MgZnSiO$_{4}$ (Cmc2$_{1}$); LC-ωPBE (remark: doubtful: the cell and its end members may not have kept one structure); E$_{mix}$ (ref. Mg$_{2}$SiO$_{4}$ and Zn$_{2}$SiO$_{4}$, both Cmc21): 2.706 meV per atom